Computed values

Pt5HgP [P4/mmm] by PBEsol -> formation energy per atom -0.2 eV per atom
Ce4Ge5Si2 [Cm, no. 8] by r2SCAN -> formation energy per atom -0.7 eV per atom